Compound  Symmetry  Theory  Remark  Result
Rb2PdI2Br4  I4/mmm, No. 139  HSE06 + spin-orbit coupling  -  S (undoped, τ ∝ 1/DOS, 600 K) -730 μV/K; S (undoped, τ ∝ 1/DOS, 900 K) -518 μV/K
ordered ZnGe<sub>0.5</sub>Si<sub>0.5</sub>P<sub>2</sub>  I-4, No. 82  r²SCAN + spin-orbit coupling  -  S (undoped, τ ∝ 1/DOS, 900 K) -235 μV/K
ZnSnSbAs  Cc  HSE06 + spin-orbit coupling  -  S (undoped, τ ∝ 1/DOS, 300 K) -755 μV/K; S (undoped, τ ∝ 1/DOS, 600 K) -378 μV/K; S (undoped, τ ∝ 1/DOS, 900 K) -253 μV/K
Mg<sub>6</sub>Bi<sub>2</sub>AsN  Fm-3m, No. 225  r²SCAN + spin-orbit coupling  The undoped crystal's own electrons and holes change the coefficient by 10 μV/K or more up to 10¹⁸ per cm³ at 600 K and up to 10¹⁹ at 900 K, and the second set's often at heavier doping and lower temperature too. Those values, of which some even have their sign reversed, hang on the gap, and on giving electrons and holes the same relaxation time. r2SCAN usually makes a gap too narrow. HSE06 gives these bands a gap of 0.39 eV  S (undoped, τ ∝ 1/DOS, 300 K) -526 μV/K; S (undoped, τ ∝ 1/DOS, 600 K) -247 μV/K; S (undoped, τ ∝ 1/DOS, 900 K) -163 μV/K